Computed values

MACE-MPA-0 (machine-learned potential) run on Ta3MoN4(110) slab (space group P2/m), 12.5 Å film finished: surface energy = 1.94 J/m2
HSE12s run on Y6Ga2Al (space group P-62m), (10-10) surface, 20.2 Å film (remark: doubtful: it includes the strain energy of another functional's geometry) finished: surface energy = 0.98 J/m2
SCAN+rVV10 run on Pt12PdIn3 (space group P4/mmm), cadmium substitutional on indium (Cd(In)) (site 1 of 2), 1 in 6 finished: density of states within about 0.4 eV of the Fermi level = 0.800 states/eV per atom
HSE12s run on SrBiBS4 (space group P-1), neutral sulfur antisite on the bismuth site (S(Bi)), 28-atom cell (remark: doubtful) finished: calculated widest gap near the Fermi level = 1.177 eV
PBEsol run on PdFeTe2 (space group P-3m1), Cu substituting for Pd, 1 in 9 (remark: doubtful) finished: lattice constant a = 3.990 Å, lattice constant c = 5.473 Å, mean distance from the doped site to its 8 nearest neighbours = 2.731 Å, change in volume per atom = 0.185 %
PET-OMAD-S (machine-learned potential) run on Ba2TlPCl2(11-20) slab (space group P-6m2), 4.4 Å film finished: surface energy = 0.31 J/m2
r²SCAN+rVV10 run on Y2Ni4Ga3Si (space group P-4m2), neutral nickel vacancy (V(Ni)) (site 2 of 3), 30-atom cell finished: density of states within about 0.4 eV of the Fermi level = 0.559 states/eV per atom
DD-r²SCANH run on Zn7SSe6 (space group Imm2) finished: calculated widest gap near the Fermi level = 2.769 eV, calculated gap between filled and empty levels = 2.769 eV
r²SCAN+D3(BJ) run on Ca3Mg4Sc (space group P4/mmm) finished: density of states within about 0.2 eV of the Fermi level = 0.836 states/eV per atom
HSE12 run on Pd2AsTe (space group P2_1/c), tin substitutional on arsenic (Sn(As)), 1 in 8 finished: density of states within about 0.4 eV of the Fermi level = 0.339 states/eV per atom
N12 run on Sr3Ga3Si2SbO14 (space group P321), Cd substituting for Ga, 16.7% Cd finished: calculated widest gap near the Fermi level = 3.185 eV, calculated gap between filled and empty levels = 0.212 eV
HSE06 run on La3Ir8In (space group R3m) finished: density of states within about 0.4 eV of the Fermi level = 0.741 states/eV per atom
r²SCAN-L run on NbWMo2Si8 (space group P4/mmm), neutral niobium vacancy (V(Nb)), 48-atom cell, from the pure elements (remark: doubtful: it includes the strain energy of another functional's geometry) finished: formation energy = 4.33 eV
HSE06 run on NiAg2Zn5 (space group I4/mmm) finished: calculated band gap = 0.00 eV
SCAN+rVV10 run on InBi2Te4 (space group R-3m), 2D sheet, 1 layer finished: work function = 4.76 eV
PBEsol run on FeCr2Se4 (space group C2/m) finished: density of states within about 0.2 eV of the Fermi level = 0.634 states/eV per atom, spin polarisation near the Fermi level = 47.32 %, largest spin moment on one atom = 2.729 μB; vs measured: ordered moment 3.4 μB (monoclinic, for Fe, neutron diffraction)
PBEsol run on ScZr8, (10-10) film, about 7 Å thick ({11-20} on the underlying hexagonal axes), with Ti for the outermost Zr finished: net magnetic moment = 0.87 μB/atom
PET-MAD-S 1.6 (machine-learned potential) run on beta′-Mg9Si5, aluminum substitutional on magnesium (Al(Mg)) (11-fold site), 1 in 18 finished: substitution energy = 0.87 eV
optPBE-vdW run on Mg2Zn3S4Se (space group I-4m2), (100) surface, 7.8 Å film (remark: doubtful: it includes the strain energy of another functional's geometry) finished: surface energy = 0.59 J/m2
PBEsol run on TiVC2(11-20) slab (space group P6_3/mmc), 4.5 Å film finished: work function = 3.96 eV
r²SCAN+rVV10+SOC run on Ti2NAs (space group P6_3/mmc), lead substitutional on titanium (Pb(Ti)), 1 in 16 finished: density of states within about 0.4 eV of the Fermi level = 0.420 states/eV per atom
PBEsol run on Pd2B (space group Pnnm) finished: density of states within about 0.4 eV of the Fermi level = 0.267 states/eV per atom
MACE-MPA-0 (machine-learned potential) run on GaAl2B2N5 (space group Imm2) finished: shear modulus (Hill average) = 128.8 GPa, Young's modulus (Hill average) = 322.3 GPa, Poisson's ratio (Hill average) = 0.252, Vickers hardness (empirical estimate) = 19.45 GPa, longitudinal speed of sound in a polycrystal = 9.731 km/s, transverse speed of sound in a polycrystal = 5.606 km/s
HISS run on Y4Au3Al (space group Pmm2), copper substitutional on gold (Cu(Au)) (site 1 of 3), 1 in 12 finished: density of states within about 0.4 eV of the Fermi level = 0.593 states/eV per atom
PET-OMat-S (machine-learned potential) run on Co3NiAl3 (space group R3m) (remark: without LO-TO splitting) finished: highest zone-center phonon frequency = 371 cm-1
LDA run on Ca2SnS4 (space group Ama2), neutral sulfur vacancy (V(S)) (site 3 of 3), 28-atom cell, from the pure elements finished: formation energy = 1.48 eV
PBEsol run on TiZnBi, (001)-oriented film, about 14 Å thick ({001} on the underlying tetragonal axes), with Sn for the outermost Bi finished: density of states within about 0.2 eV of the Fermi level = 0.631 states/eV per atom
HSE06 run on Zr4SnC2Se(11-20) slab (space group P-6m2), 5.1 Å film finished: work function = 3.33 eV
GAM run on Hf3Nb4C2N5 (space group P1), selenium substitutional on nitrogen (Se(N)) (site 3 of 5), 1 in 10 (remark: doubtful: the cells may differ in a second way, such as a distortion that only some of them made, so their differences needn't come from the stated change) finished: density of states within about 0.4 eV of the Fermi level = 0.324 states/eV per atom
HSE06 run on Zr3Sn(111) slab (space group Pm-3m), 7.6 Å film finished: calculated band gap = 0.00 eV; vs measured: bulk Zr3Sn (A15, Pm-3n): band gap 0 eV (a metal, no gap)
LDA run on Mg2CdZn2Se5 (space group Imm2), (100) surface, 4.1 Å film finished: ionization energy = 6.24 eV
r2SCAN run on HfTiSnS6 (space group Cm), sheet, 2 layers finished: mean electron effective mass = 0.57 m_e